Computed values

| Crystal | System | Method | Remark | Calculated mean in-gap impurity-band position ⟨E$_{IB}$⟩ − E$_{VBM}$ (majority spin) [eV] | Calculated minimum energy E$_{min}$ of the impurity-derived majority-spin gap states (vs. VBM) [eV] | Calculated majority-spin in-gap impurity band maximum above the valence band edge [eV] | Electron filling of the in-gap majority-spin dopant band [%] | in-gap IB weight on Ga (majority spin, ↑) [%] | Contribution of the atoms neighboring Ga to the majority-spin in-gap impurity band [%] |
|---|---|---|---|---|---|---|---|---|---|
| cubic ZnS:Ga (F-43m) with Ga_Zn on 3.12% of Zn sites, 8.0×10²⁰ cm⁻³ | neutral dopants arranged periodically, fixed undoped r2SCAN cell, without spin-orbit interaction | r²SCAN | not checked against measurements; its carriers are neither clearly free nor bound | 2.56 | 2.26 | 2.62 | 97 | 38 | 45 |